Simulation summary

MnCu8Zn2 (P-1) by r²SCAN -> formation energy -0.1 eV/atom
Ag1 Cl8 Na2 U1 (P2/m, No. 10) by r²SCAN+U -> distance to the next valence band of its spin 0.10 eV
Br2 Dy1 H1 (R3m, No. 160) by r²SCAN+rVV10 -> distance to the next valence band 0.95 eV
O1 Si2 Sr2 Y2 (I4/mmm, No. 139) by r²SCAN -> interband ε2 (0.5 eV) 15, interband ε2 (0.75 eV) 10, interband ε2 (1 eV) 11, interband ε2 (1.25 eV) 11, interband ε2 (1.5 eV) 11, interband ε2 (2 eV) 9.5